Computed values

1. adsorbate-free Ru(0001), band of the antisymmetric C-H stretch of CH3 bonded to N (2 modes per cell) at the reacting site before the step SiMe3* → SiMe2* + Me* (earlier: SiMe3(NMe2) dissociates at its bond to NMe2), 1.0 nm² cell: rev-vdW-DF2 (remark: such values missed their lab check in r2SCAN+rVV10) harmonic wavenumber (intensity-weighted mean) 2929 cm-1
2. Fe interstitial in hydrogenated amorphous silicon carbonitride (a-SiCN:H, 39 at.% H), charge -1, Fermi level at mid-gap, mean over cells' lowest sites: r2SCAN+rVV10 on r2SCAN geometries (remark: not checked against measurements; the glass is a bond-switching model) solution energy (against bulk Fe) 2.62 eV, solution energy (against a free Fe atom) -2.26 eV
3. amorphous oxide of Ga and Zn in the atomic ratio 1:1, Zn atom (bonded to 4 O; 2.44 Å from the defect) at an O vacancy holding one H (charge -1; as H on metal; the missing O was bonded to 1 Ga and 3 Zn; nearest metals Zn at 1.7 Å, Ga at 1.7 Å, Zn at 1.8 Å, Zn at 2.1 Å and Zn at 3.7 Å): DFT-r2SCAN (remark: not checked against measurements; a learned potential made the glass; it may ionize in a larger cell; metals trap two of the electrons; without the cell's charged background, about 0.2 eV higher per unit of positive charge; with the core hole its sign may differ) initial-state Zn 1s binding-energy shift (relative to its element's mean in the defect-free film) -0.26 eV, initial-state Zn 1s binding-energy shift (relative to the same atom without the defect) -0.04 eV
4. a-In–Ga–Zn–O with cation ratio In:Ga:Zn = 1:4:1, Ga atom (bonded to 5 O; 2.42 Å from the defect) at interstitial H (charge +1; as a hydroxyl; nearest metals Ga at 2.4 Å, Zn at 2.5 Å, In at 2.6 Å, In at 2.8 Å and Zn at 3.4 Å): LAK on r2SCAN geometries (remark: such values missed their lab check; a learned potential made the glass) quadrupole coupling C_Q of ⁷¹Ga 18.0 MHz
5. Zn$_2$SnO$_4$ (P$_{4122}$) doped to 3.1×10²¹ cm⁻³ with Ge on the Zn sublattice (12.5% of sites), periodic array of neutral dopants, site beside 4 O, at the undoped r2SCAN lattice, site symmetry 2, no spin-orbit coupling: LAK on r2SCAN geometries (remark: not checked against measurements) calculated band gap of the undoped host 2.266 eV
6. m-ZrO$_2$, Ru atom occupying a Zr lattice site, charge -3, spin 1/2, about C1 symmetry, nucleus: Zr with 7 O at 2.12 to 2.30 Å and 1 Ru at 2.68 Å, 2.68 Å from the atom with the most spin: PBEsol on HSE06 geometries (remark: not checked against measurements; this charge is never the stable one) quadrupole coupling eQVzz/h of ⁹¹Zr 21.2 MHz
7. hydroxylated α-Al2O3(0001), with 15.3 bridging OH per nm², C atom (in a molecule with no bond to the surface; bonded to 3 H and Si; one of 3 alike) of intact adsorbed SiMe3(NEt2), coverage 0.73 per nm²: r2SCAN ΔSCF on r2SCAN+rVV10 geometries (remark: its lab check passed, but had no case like this) core-level C 1s binding energy (from the vacuum level of the adsorbate-free surface, calibrated to one measured line) 288.98 eV
8. single Pd atom adsorbed on TiN(111) with a monolayer of NH in the positions the next N layer would occupy: r2SCAN+rVV10 (remark: an idealized termination) distance to the nearest H atom (at its lowest site) 2.21 Å, height above the clean surface's outermost atom (at its lowest site) 0.63 Å, Bader charge (at its lowest site) 0.07 e, magnitude of its Hirshfeld spin moment (at its lowest site) 0.00 μB
9. AlN (wurtzite), Mg content 16.7% and Ti content 16.7% of cation sites, (0001) film at +3% biaxial strain, one quasi-random Al32Mg8Ti8N48 cell: r2SCAN+rVV10 mean in-plane stress (positive if tensile) 9.0 GPa
10. InGaZnO$_4$ (amorphous, quench rate = 3 K/ps), In atom (bonded to 6 O; 2.61 Å from the defect) at interstitial H (charge -1; as a hydroxyl; nearest metals Zn at 2.5 Å, In at 2.6 Å, In at 2.7 Å, In at 2.7 Å and In at 2.7 Å): DFT-r2SCAN (remark: such values missed their lab check, which had only other elements; a learned potential made the glass; metals trap two of the electrons, and in HSE06 such forms are almost never as stable as charge +1; includes a lasting rearrangement of the glass; the sign means little, as η is near 1) quadrupole coupling C_Q of ¹¹⁵In -160 MHz, field-gradient asymmetry η 0.91
11. rhombohedral perovskite LaAlO$_3$, Ca–H complex (Ca$_{La}$–H$_{i}$), in its lowest form at each charge: DFT-HSE06 (remark: rough, as the host's stress is far from linear; the pair may not be bound; not checked against measurements) lowest principal value of the elastic dipole (positive if it expands the crystal) (charge -2, Fermi level at the valence band top) -4.8 eV, middle principal value of the elastic dipole (positive if it expands the crystal) (charge -2, Fermi level at the valence band top) 10.8 eV, highest principal value of the elastic dipole (positive if it expands the crystal) (charge -2, Fermi level at the valence band top) 13.4 eV
12. adsorbate-free Cu(100), Co atom (in C6H5CoO; bonded to 6 C, and to 4 Cu of the surface) of the adsorbed product of the step CoCp(CO)2 → Co(C5H5)(CO)* + CO*, coverage 0.99 per nm²: r2SCAN ΔSCF on r2SCAN+rVV10 geometries (remark: its lab check passed, but had no case like this; its calibration, in a metal, may not carry over; the product may have lower forms; less sure for a transition metal in a compound) core-level Co 2p3/2 binding energy (from the Fermi level, calibrated to one measured line) 778.69 eV